DFT results

With r2SCAN+rVV10, we obtain for the (100) face of CdZn2Sn3N6 (I-4) a WF of 4.62 eV.
With r2SCAN, we obtain for the (101) face of Th2O2S (I4/mmm) a WF of 3.03 eV.
With r2SCAN, we obtain for the (310) surface of LaOs4B4 (P42/n) a WF of 4.40 eV.
With r2SCAN, we obtain for the (110) surface of Zr3Zn17 (Im-3) a WF of 4.11 eV.
With PBEsol, we obtain for the (10-11) face of Zr2Co3Ga (P6_3/mmc) (spin polarization neglected) a WF of 3.62 eV.
With r2SCAN, we obtain for the (111) face of Ir5Si4 (P4/m) a WF of 4.92 eV.
Calculations on the (20-21) surface of Ir3Be2Al (P-3m1) with r2SCAN yield a WF of 4.51 eV.
Calculations on the (001) surface of TiAl2 (C2/m) with PBEsol yield a WF of 4.47 eV.
Calculations on the (0001) surface of Hf2CI2 (P-3m1) with r2SCAN+rVV10 yield a WF of 3.47 eV.
With r2SCAN+rVV10, we obtain for the (210) face of VTc2Ge (Fm-3m) a WF of 4.27 eV.
Calculations on the (0001) face of Hf4In2AlN2 (P6_3/mmc) with r2SCAN+rVV10 yield a WF of 4.06 eV.
Calculations on the (0001) face of YZnC6 (P6/mmm) with r2SCAN+D4 yield a WF of 3.66 eV.
With r2SCAN, we obtain for the (103) surface of VCu (P4/nmm) a WF of 4.21 eV.
With r2SCAN, we obtain for the (110) surface of AuAl (P4/nmm) a WF of 4.48 eV.
Calculations on the (105) face of SrAl2Ge2 (I4/mmm) with r2SCAN yield a WF of 3.32 eV.
Calculations on the (001) surface of Nb5Ge3 (I4/mcm) with r2SCAN yield a WF of 3.78 eV.